When Nb2FeCo3 intermetallic (No. 194) is calculated with DFT-r2SCAN, the shear modulus G is 73 GPa and the Young's modulus (Y) is 193 GPa.
When the iron silicide Fe7Si2 (No. 164) is calculated with DFT-r2SCAN, the shear modulus G is 69 GPa and the Young's modulus (Y) is 185 GPa.
When the yttrium aluminum nitride YAl2N3 (No. 36) is calculated with DFT-r2SCAN, the shear modulus G is 82 GPa and the Young's modulus (Y) is 214 GPa.
We ran DFT-r2SCAN on MnCo2Ga4 intermetallic (No. 123) and found that its shear modulus G is 66 GPa and its Young's modulus (Y) is 165 GPa.
When NaClF4 (No. 140) is calculated with DFT-r2SCAN, the shear modulus G is 19 GPa and the Young's modulus (Y) is 47 GPa.
When FeSbTe (No. 14) is calculated with DFT-r2SCAN, the shear modulus G is 63 GPa and the Young's modulus (Y) is 145 GPa.
When the scandium titanium nitride Sc4TiN5 (No. 12) is calculated with DFT-r2SCAN, the shear modulus G is 179 GPa and the Young's modulus (Y) is 426 GPa.
We ran DFT-r2SCAN on Mg3Al (P63/mmc) and found that its shear modulus G is 16 GPa and its Young's modulus (Y) is 44.1 GPa.
When the lithium calcium silicide LiCa2Si2 (No. 127) is calculated with DFT-r2SCAN, the shear modulus G is 29 GPa and the Young's modulus (Y) is 71 GPa.
We ran DFT-r2SCAN on CaZnSi (P63/mmc) and found that its shear modulus G is 50 GPa and its Young's modulus (Y) is 117 GPa.
When ScZr6N8 (Fm-3m) is calculated with DFT-r2SCAN, the shear modulus G is 169 GPa and the Young's modulus (Y) is 411 GPa.
When Fe5GaAl4 (P4/mmm) (no spin) is calculated with DFT-r2SCAN, the shear modulus G is 115 GPa and the Young's modulus (Y) is 290 GPa.
We ran DFT-r2SCAN on the platinum indium silicide Pt5InSi (No. 123) and found that its shear modulus G is 74.9 GPa and its Young's modulus (Y) is 202 GPa.
When the lanthanum rhodium boride LaRh3B2 (No. 191) is calculated with DFT-r2SCAN, the shear modulus G is 96.7 GPa and the Young's modulus (Y) is 252 GPa.
When Sr2Al2SiO7 (No. 4) is calculated with DFT-r2SCAN, the shear modulus G is 57 GPa and the Young's modulus (Y) is 144 GPa.
When CrB-type BaPb (No. 63) is calculated with DFT (LDA), the shear modulus G is 14 GPa and the Young's modulus (Y) is 37 GPa.
We ran DFT-r2SCAN on KSb2Se4 (No. 2) and found that its shear modulus G is 8 GPa and its Young's modulus (Y) is 21 GPa.
We ran r2SCAN+U on the lead nickel fluoride PbNiF6 (No. 148) and found that its shear modulus G is 26 GPa and its Young's modulus (Y) is 62 GPa.
When the gallium bismuth antimonide Ga8Bi7Sb (No. 216) is calculated with r2SCAN+rVV10, the shear modulus G is 25.6 GPa and the Young's modulus (Y) is 65 GPa.
When the copper cadmium gallium telluride CuCd2GaTe4 (No. 121) is calculated with r2SCAN+rVV10, the shear modulus G is 19 GPa and the Young's modulus (Y) is 50 GPa.
When aluminum arsenate (No. 109) is calculated with DFT-r2SCAN, the shear modulus G is 152 GPa and the Young's modulus (Y) is 375 GPa.
We ran r2SCAN+rVV10 on BaBi2W2Mo2O16 (No. 15) (non-spin-polarized) and found that its shear modulus G is 29.8 GPa and its Young's modulus (Y) is 75.5 GPa.
When CaFeO2 (P-421m) is calculated with r2SCAN+U, the shear modulus G is 48 GPa and the Young's modulus (Y) is 126 GPa.
We ran DFT-r2SCAN on Na3Ca3AlAs4 (P63mc) and found that its shear modulus G is 23 GPa and its Young's modulus (Y) is 59 GPa.
We ran DFT-r2SCAN on the iron aluminum germanide FeAlGe (No. 70) and found that its shear modulus G is 63 GPa and its Young's modulus (Y) is 159 GPa.
We ran r2SCAN+U on CaFeSi2O6 hedenbergite and found that its shear modulus G is 51 GPa and its Young's modulus (Y) is 134 GPa. As measured, CaFeSi2O6 (C2/c) has a shear modulus of 61 GPa (hedenbergite, single crystal, 298 K, isotropic average).
We ran DFT-r2SCAN on NbVNi intermetallic (No. 38) and found that its shear modulus G is 84 GPa and its Young's modulus (Y) is 223 GPa.
We ran DFT-r2SCAN on Ni3PtSi4 (P21/m) and found that its shear modulus G is 92 GPa and its Young's modulus (Y) is 236 GPa.
We ran DFT-r2SCAN on double perovskite Ba2MgMoO6 and found that its shear modulus G is 82 GPa and its Young's modulus (Y) is 205 GPa.
When Li2AgBi intermetallic (No. 216) is calculated with r2SCAN+rVV10, the shear modulus G is 19 GPa and the Young's modulus (Y) is 49 GPa.
We ran DFT (LDA) on the scandium gold germanide ScAuGe (No. 186) and found that its shear modulus G is 54 GPa and its Young's modulus (Y) is 142 GPa.
When the copper chromium telluride Cu2CrTe3 (No. 12) is calculated with DFT-r2SCAN, the shear modulus G is 22 GPa and the Young's modulus (Y) is 56 GPa.